Crystal & System & Theory & Remark & Result \\
\hline
SiHMe3 adsorbed on bare anatase TiO2(101) & coverage 0.86 per nm², intact & rev-vdW-DF2//r2SCAN+rVV10 & not checked against measurements & adsorbate binding energy E$_b$ (more negative = stronger binding) -0.61 eV \\
TaBr$_5$ adsorbed on α-cristobalite SiO$_2$(101) with 4.9 × 10¹⁴ single silanols per cm² & coverage 0.61 per nm², intact & ωB97M-V//r2SCAN+rVV10 & the same calculation in r2SCAN+rVV10 missed its lab check & adsorbate binding energy E$_b$ (more negative = stronger binding) -1.19 eV \\
CO$_2$ adsorbed on fluorinated monoclinic HfO$_2$(001) with 7.6 bridging F per nm² & coverage 0.95 per nm², intact & ωB97M-V//r2SCAN+rVV10 & not checked against measurements; one of several forms of this termination; the surface is metastable, as it has a lower form & adsorbate binding energy E$_b$ (more negative = stronger binding) -0.63 eV \\
Hf(OtBu)4 adsorbed on β-Si3N4(0001) with 6.0 F and 6.0 NH per nm² & coverage 0.67 per nm², intact & HSE06-D3//r2SCAN+rVV10 & not checked against measurements & adsorbate binding energy E$_b$ (more negative = stronger binding) -0.91 eV \\
EtOH adsorbed on hydroxylated wurtzite ZnO(0001), with 5.6 bridging OH per nm² & coverage 0.92 per nm², intact & ωB97M-V//r2SCAN+rVV10 & not checked against measurements; the slab has an unscreened polarization field; at best metastable, as a reacted form is lower in r2SCAN+rVV10; a bond of the surface opens & adsorbate binding energy E$_b$ (more negative = stronger binding) -1.11 eV \\
HCOOH adsorbed on Si(100)-(2×1), with one H on each dimer atom & coverage 0.85 per nm², intact & ωB97M-V//r2SCAN+rVV10 & not checked against measurements; at best metastable, as a reacted form is lower in r2SCAN+rVV10 & adsorbate binding energy E$_b$ (more negative = stronger binding) -0.36 eV \\
SiCl$_3$CH$_3$/TiSi$_2$(021) adsorption system (C49 phase, Si outermost layer, axes ordered a < c < b) & - & rev-vdW-DF2 & this method missed its lab check & adsorption energy ΔE$_{ads}$ (exothermic negative) -0.39 eV; reaction energy of formation from gaseous CH$_4$, SiH$_4$, HCl and H$_2$ -2.76 eV \\
GeH$_4$ on TiN(111) with surface NH groups at full coverage in the next nitrogen lattice positions & coverage 1.08 per nm², intact & rev-vdW-DF2 & not checked against measurements; an idealized termination & adsorbate binding energy E$_b$ (more negative = stronger binding) -0.20 eV \\
BuOH adsorbed on bare Ru(0001) & coverage 0.99 per nm², intact & rev-vdW-DF2 & the same calculation in r2SCAN+rVV10 missed its lab check & adsorbate binding energy E$_b$ (more negative = stronger binding) -1.06 eV \\
Pt(MeCp)Me3 adsorbed on bare Si0.5Ge0.5(100), with buckled dimers (p(2×2)) & coverage 0.82 per nm², intact & rev-vdW-DF2//r2SCAN+rVV10 & the same calculation in r2SCAN+rVV10 missed its lab check; partly dissociated, with a bond stretched by over 18%; one random arrangement of the alloy; at best metastable, as a reacted form is lower in r2SCAN+rVV10 & adsorbate binding energy E$_b$ (more negative = stronger binding) -1.58 eV \\
Ti(OMe)4 adsorbed on bare NiAl(110) & coverage 1.08 per nm², intact & vdW-DF2 & the same calculation in r2SCAN+rVV10 missed its lab check; counts from the monomer, though the vapour can be largely dimers & adsorbate binding energy E$_b$ (more negative = stronger binding) -1.62 eV \\
RuCp2 adsorbed on bare β-Ga2O3(010) & coverage 0.73 per nm², intact & rev-vdW-DF2//r2SCAN+rVV10 & not checked against measurements; the surface is metastable, as it has a lower form & adsorbate binding energy E$_b$ (more negative = stronger binding) -0.98 eV \\
Rh(acac)(cod) adsorbed on Rh(111) precovered with 2.5 CH3 per nm² & 1.57 nm² cell, acac: acetylacetonate, cod: 1,5-cyclooctadiene & RPBE//rev-vdW-DF2 & the same calculation in rev-vdW-DF2 missed its lab check on clean surfaces; the layer rearranges into a higher form than its reference, and a lower one may exist; the search may have missed a lower arrangement of the layer & adsorption energy ΔE$_{ads}$ (exothermic negative) 0.29 eV; change in adsorption energy relative to the clean surface (positive = weaker binding) -0.21 eV \\
W(110) with adsorbed SiH$_2$F$_2$ & - & optB88-vdW//rev-vdW-DF2 & the same calculation in rev-vdW-DF2 missed its lab check & adsorption energy ΔE$_{ads}$ (exothermic negative) -2.13 eV; energy of formation from HF(g), SiH$_4$(g) and H$_2$(g) -4.72 eV \\
H$_2$S on unpassivated, bare Mo(110) & coverage 0.89 per nm², intact & vdW-DF2 & the same calculation in r2SCAN+rVV10 missed its lab check; at best metastable, as a reacted form is lower in r2SCAN+rVV10 & adsorbate binding energy E$_b$ (more negative = stronger binding) -0.63 eV \\
H2S adsorbed on hydroxylated MgO(111), with 13.1 bridging OH per nm² & coverage 1.09 per nm², intact & RPBE-D3//r2SCAN+rVV10 & not checked against measurements & adsorbate binding energy E$_b$ (more negative = stronger binding) -0.41 eV \\
Ir(acac)(CO)2 adsorbed on Ir(111) precovered with 7.4 O per nm² & 1.61 nm² cell, acac: acetylacetonate & r2SCAN+rVV10//rev-vdW-DF2 & the same calculation in rev-vdW-DF2 missed its lab check on clean surfaces & adsorption energy ΔE$_{ads}$ (exothermic negative) -2.01 eV; change in adsorption energy relative to the clean surface (positive = weaker binding) 1.55 eV \\
InCl3 adsorbed on bare Co(0001) & coverage 1.19 per nm², intact & r2SCAN+rVV10 & this method missed its lab check; counts from the monomer, though the vapour can be largely dimers; at best metastable, as a reacted form is lower in r2SCAN+rVV10 & adsorbate binding energy E$_b$ (more negative = stronger binding) -2.49 eV \\
SiO* on Si-terminated TaSi$_2$(10-12) & - & r2SCAN+rVV10//rev-vdW-DF2 & the same calculation in rev-vdW-DF2 missed its lab check & adsorption energy ΔE$_{ads}$ (exothermic negative) -2.99 eV; energy of formation from H$_2$O(g), SiH$_4$(g) and H$_2$(g) -1.23 eV \\
H$_2$O$_2$ adsorbed at the bare (-111) face of monoclinic ZrO$_2$ & coverage 0.75 per nm², intact & rev-vdW-DF2//r2SCAN+rVV10 & at best metastable, as a reacted form is lower in r2SCAN+rVV10 & adsorbate binding energy E$_b$ (more negative = stronger binding) -1.33 eV \\
Ti(OiPr)4 adsorbed on fluorinated α-Al2O3(0001), with 15.3 bridging F per nm² & coverage 0.73 per nm², intact & r2SCAN+rVV10 in VASP & not checked against measurements & adsorbate binding energy E$_b$ (more negative = stronger binding) -0.83 eV \\
Hf(OiPr)4 adsorbed on bare Cu(111) & coverage 0.67 per nm², intact & vdW-DF2 & the same calculation in r2SCAN+rVV10 missed its lab check; counts from the monomer, though the vapour can be largely dimers & adsorbate binding energy E$_b$ (more negative = stronger binding) -1.04 eV \\
surface-bound HN(CH$_3$)$_2$ on aluminum-terminated θ-CuAl$_2$(001) & - & r2SCAN+rVV10//rev-vdW-DF2 & the same calculation in rev-vdW-DF2 missed its lab check & adsorption energy ΔE$_{ads}$ (exothermic negative) -1.32 eV; energy of formation from CH$_4$(g), NH$_3$(g) and H$_2$(g) 0.79 eV \\
GaEt3 adsorbed on bare InP(110) & coverage 0.68 per nm², intact & ωB97M-V//r2SCAN+rVV10 & the same calculation in r2SCAN+rVV10 missed its lab check & adsorbate binding energy E$_b$ (more negative = stronger binding) -1.49 eV \\